When La2SnTe in C2/c is calculated with DFT-r2SCAN, the volume is 35.5 Å³/atom.
When Mg2SiO4 in Cmc21 is calculated with DFT-r2SCAN, the net magnetic moment is 0.00 μB/atom.
We ran DFT-r2SCAN on NiVO4 in C2/c and found that its density is 4.35 g/cm³, its energy above competing phases is 61 meV/atom and its cohesive energy is 5.30 eV/atom.
When the (111) surface of half-Heusler LiZnAs in F-43m is calculated with DFT-r2SCAN (remark: may be polar), the surface energy is 0.64 J/m2.
We ran DFT-r2SCAN on RbTlO2 in R-3m and found that its volume is 16.8 Å³/atom.
We ran r2SCAN+U on a (110) slab of NiTeO3 in Pnma and found that its surface energy is 0.61 J/m2.
We ran AFQMC on the volume (against r2SCAN) on SrYScTe4 in P2/m and found that its correction by AFQMC to the volume is -2.3 %.
We ran DFT-r2SCAN on Pd4Zn3Al in I4/mmm and found that its formation energy is -0.66 eV/atom.
We ran DFT-r2SCAN on orthorhombic perovskite SrTcO3 in Pnma and found that its volume is 12.4 Å³/atom.
When PbTe (Fm-3m) is measured, the bulk modulus is 41.1 GPa (303 K). We ran r2SCAN, Reuss's bound at 300 K on altaite (PbTe) and found that its Reuss bulk modulus at 300 K by r2SCAN is 38.6 GPa.
When Hf3AsN in Cmcm is calculated with DFT-r2SCAN, the formation energy is -1.33 eV/atom.
When La2CoSi in P2_1/m is calculated with DFT-r2SCAN, the volume is 25.3 Å³/atom.